| crystal | system | method | remark | result |
|---|---|---|---|---|
| bilayer of WSiGeN4 (N-Ge-N-W-N-Si-N from the bottom) on WSi2N4 in AbBcBbA AbBcBbA stacking | sites lettered from the bottom, anions in capitals, strained to a common lattice | HSE06-D3(BJ) on r²SCAN+rVV10 geometries | not checked against measurements; sensitive to the layer spacing, which this method didn't relax | energy vs. the AbBcBbA BcCaCcB stacking 98.68 meV per unit cell |
| a parallel bilayer of MoSi2N4 in AbBcBbA AbBcBbA stacking | at -4% biaxial strain, sites lettered from the bottom, anions in capitals | optB86b-vdW | not checked against measurements | energy vs. the AbBcBbA BcCaCcB stacking 45.11 meV per unit cell; interlayer distance between facing atomic planes 3.367 angstrom |